Simulation summary

| formula | system | method | remark | bond distance R(N–H) [angstrom] | N–N bond length [angstrom] | bond distance R(N–Hf) [angstrom] | H···acceptor distance of the hydrogen bond accepted from N [angstrom] | Δz above the uppermost heavy atom of the adsorbate-free surface [angstrom] |
|---|---|---|---|---|---|---|---|---|
| NH2- and NH-covered beta-phase Si3N4(0001) (6.0 and 6.0 per nm², respectively) | N atom (in C6H19HfN4; bonded to H, N and Hf; accepting an H bond from N) of the adsorbed product of the step N-Hf(NEtMe)3* + N2H4 → N-Hf(NEtMe)2(NHNH2)* + HNEtMe (earlier: Hf(NEtMe)4 binds at N-H and loses NEtMe as HNEtMe), θ = 0.67 nm⁻² | r²SCAN+rVV10 | the product may have lower forms | 1.02 | 1.43 | 2.12 | 2.13 | 2.2 |